an M-phase (P21/c) ZrO2 (111) film with 10 layers of metal ions and vacuum on both sides (bare surfaces) was studied in r²SCAN+rVV10 (remark: not checked against measurements), where its d_1,2 (cation layers numbered from the surface, mean of both surfaces) equals 2.833 angstrom, its d_2,3 (cation layers numbered from the surface, mean of both surfaces) equals 2.845 angstrom, its d_3,4 (cation layers numbered from the surface, mean of both surfaces) equals 2.843 angstrom, its d_4,5 (cation layers numbered from the surface, mean of both surfaces) equals 2.842 angstrom and its d_5,6 (cation layers numbered from the surface, mean of both surfaces) equals 2.842 angstrom.